DFT results

SnGeTiSiO8 (No. 44) was studied in DFT (PBEsol), where its electron effective mass equals 1.41 mₑ.

cubic perovskite PbHfO3 was studied in DFT (PBEsol), where its electron effective mass equals 0.26 mₑ.

Within r2SCAN meta-GGA, ordered Hf0.25Zr0.75S2 (No. 121) (under 1.5 GPa) is found to have an electron effective mass of 0.31 mₑ.

ScYAlN3 (P3m1) was studied in optB88-vdW, where its electron effective mass equals 0.30 mₑ.

HfGeSi2O8 (No. 6) was studied in DFT (PBEsol), where its electron effective mass equals 0.51 mₑ.

Within DFT (PBE), ScTlS2 (P63/mmc) (+2.4% biaxial strain in the (10-10) plane) (remark: doubtful) is found to have an electron effective mass of 1.39 mₑ.

Within DFT (PBE), ordered In0.5Ga0.5AlO3 (No. 8) ((001)-plane biaxial strain: +0.5%) is found to have an electron effective mass of 0.28 mₑ.

BiPb2TaO6 (Fm-3m) was studied in DFT (PBE), where its electron effective mass equals 0.33 mₑ.

NaNbSe2 (No. 194) (+2.4% biaxial (0001) strain at constant perpendicular cell length) was studied in DFT (PBE), where its electron effective mass equals 0.57 mₑ.

ordered CuIn0.5Al0.5O2 (No. 12) (uniaxial strain ε = +1% along [100]) was studied in DFT (PBE), where its electron effective mass equals 0.51 mₑ.

Mg2TiSiO6 (R3) was studied in DFT (PBEsol), where its electron effective mass equals 2.09 mₑ.

GeSi11 (No. 8) was studied in r2SCAN meta-GGA (remark: doubtful), where its electron effective mass equals 0.27 mₑ.